First-principles data

Calculations on HfCe2Ca3N6 (C2/m, #12) with r²SCAN yield a calculated least direct gap of 1.62 eV and a calculated band gap with spin-orbit coupling of 1.53 eV.